HSE06 predicts that a F–N defect pair (F_{O}–N_{i}) in m-hafnia (charge +1, spin 1/2, on the O site with 3 Hf at a mean 2.08 Å, about C1 symmetry, nucleus: Hf with 7 O at 2.07 to 2.29 Å and 1 N at 2.27 Å, 2.27 Å from the atom with the most spin) (remark: this charge is never the stable one; the isotropic part lacks core polarization) has a ¹⁷⁷Hf isotropic hyperfine parameter a_iso of -12.0 MHz and a ¹⁷⁷Hf dipolar HFC A_dip (A∥ = A_iso + 2A_dip) of -0.27 MHz.